First-principles data

formula & space group & case & functional & remark & isotropic hyperfine parameter a for ¹⁷O [MHz] & A$_{dip}$(¹⁷O) (A∥ = A$_{iso}$ + 2A_dip) [MHz] \\
\hline
alpha-alumina & R$\bar{3}$c & La$_{\mathrm{Al}}$-Hf$_{\mathrm{Al}}$ complex, charge +2, spin 1/2, about C1 symmetry, nucleus: O with 4 Al at 1.88 to 2.23 Å and 1 O at 2.08 Å, with the most spin & r2SCAN on HSE06 geometries & in a test radical the isotropic part was over 25% off the all-electron value & -77.3 & -75.8 \\
orthorhombic hafnium oxide (HfO$_2$) & Pca2$_1$ & Ti$_{\mathrm{Hf}}$-F$_{\mathrm{O}}$ complex, charge +2, spin 1/2, on the O site with 3 Hf at a mean 2.10 Å, about C1 symmetry, nucleus: O with 3 Hf at 2.01 to 2.20 Å, 4.98 Å from the atom with the most spin & r2SCAN on HSE06 geometries & the electron may be partly the host's own; in a test radical the isotropic part was over 25% off the all-electron value & -4.38 & -3.82 \\
HZO (HfZrO$_4$) & Pc & Ti$_{\mathrm{Hf}}$-Mg$_{\mathrm{Hf}}$ complex, polar orthorhombic phase, Hf and Zr in alternate (001) planes, charge -1, spin 1/2, about C1 symmetry, nucleus: O with 1 Ti at 1.78 Å, 1 Zr at 2.22 Å and 1 Mg at 2.34 Å, 2.71 Å from the atom with the most spin & r2SCAN on HSE06 geometries & this charge is never the stable one; in a test radical the isotropic part was over 25% off the all-electron value & -7.39 & -6.54 \\